With transition-state theory on r2SCAN+rVV10 (no better than guessing on published processes), we obtain for the initial uptake of bis(cyclopentadienyl)dihydridomolybdenum with no inhibitor on bare (100) face of TiN vs. amorphous Al₂O₃ with 7.2 OH per nm² (precursor partial pressure 10 Pa) (remark: this method missed its lab check on sticking probabilities; first steps on ideal surfaces, not a film's selectivity; one patch of a glass that a learned potential made; the slab has a lower form; this approach missed its lab check on selectivity; uptake on TiN(100) may be too high) a log10 of the uptake rate on TiN(100) over that on Al2O3 (150 °C) of 11.8, a log10 of the uptake rate on TiN(100) over that on Al2O3 (250 °C) of 10.5 and a log10 of the uptake rate on TiN(100) over that on Al2O3 (350 °C) of 9.5.